Computed values

Crystal  Symmetry  System  Functional  Remark  Surface energy [J/m2]
Ge₄Si₃C  R3m, #160  (11-20) surface plane, film thickness 9.4 Å  PET-OMat-S (machine-learned potential)  -  0.53
ordered GaP₀.₂As₀.₈  R3m, #160  (11-20) surface plane, film thickness 8.1 Å  PET-MAD-S 1.6 (machine-learned potential)  -  0.70
YPdGe  F-43m, #216  (110) surface plane, film thickness 6.8 Å  PET-MAD-S 1.6 (machine-learned potential)  -  1.23
B1 aluminum nitride  -  (001) surface plane, film thickness 4.0 Å  DFT (PBEsol)  -  1.54
beta-Ge3N4  P63/m  (0001) surface, 6.2 Å film  WC  doubtful: it includes the strain energy of another functional's geometry  2.03
ordered Hf₀.₅Zr₀.₅O₂  Pmmn, #59  (100) surface plane, film thickness 8.9 Å  DFT (PBEsol)  -  1.56
FeB-type YNi  -  (010) surface plane, film thickness 4.1 Å  DFT (PBEsol)  -  1.38
ordered Hf₀.₅Ti₀.₅Si  P2₁/m, #11  (010) surface plane, film thickness 5.5 Å  DFT (r2SCAN)  -  1.93
ordered GaP₀.₄As₀.₆  Imm2, #44  (100) surface plane, film thickness 7.9 Å  rSCAN  doubtful: it includes the strain energy of another functional's geometry  0.78
corundum vanadium sesquioxide  R-3c, #167  (0001) surface plane, film thickness 9.5 Å  DFT (PBEsol)  -  1.89
Al₄PAs₂Sb  Cm, #8  (010) surface plane, film thickness 6.1 Å  SevenNet-0 (machine-learned potential)  -  0.57
SiAl₂  P-3m1, #164  (10-10) surface plane, film thickness 7.4 Å  MACE-MPA-0 (machine-learned potential)  -  0.73
WCo  P-6m2, #187  (11-20) surface plane, film thickness 4.0 Å  EAM (force field)  -  2.52
RuRhAl₂  P4/mmm, #123  (110) surface plane, film thickness 10.5 Å  DFT (LDA)  doubtful: it includes the strain energy of another functional's geometry  2.55
SrRu2As2  I4/mmm  (100) surface, 8.3 Å film  DFT (PBEsol)  -  1.59
PdNi3  Pmmm  (110) surface, 4.1 Å film  DFT (PBEsol)  -  1.99